Computed values

When Cr at the Σ5 (310)[001] symmetric tilt grain boundary in fcc Ir (substituting on the most compressed Ir site, one solute atom per 0.94 nm²) is calculated with DFT (r2SCAN) (remark: this method missed its lab check), the segregation energy from a substitutional site in bulk Ir (negative if bound) is -0.10 eV.